First-principles data

compound; case; theory; remark; min. N-Cu interatomic distance, d_min [Å]; q_Bader(N solute) [e]; GB expansion along the plane normal, referenced to the clean GB [Å]
N in the Cu (fcc) Σ27 (115)[11̄0] symmetric tilt grain boundary; interstitial, 3.01 solute atoms per nm²; DFT-r2SCAN; may depend on the cell's size; 1.93; -1.12; 0.18